Simulation summary

crystal, system, functional, remark, ¹⁷O quadrupole coupling constant (C_Q) [MHz], electric field gradient asymmetry parameter
amorphous InGaZnO4 cooled from the melt at 270 K/ps, "O atom (of a hydroxyl; neighbours In at 2.18 Å (which has 5 O), In at 2.20 Å (5 O), Zn at 2.45 Å (4 O); H at 0.990 Å; 0.99 Å from the defect) at an O vacancy holding two H (charge +2; as one H on metal and a hydroxyl; the missing O was bonded to 2 In and 2 Ga; nearest metals Ga at 1.8 Å, In at 2.0 Å, Ga at 2.4 Å, In at 2.6 Å and In at 3.7 Å)", r2SCAN, such values missed their lab check; a learned potential made the glass, -5.02, 0.28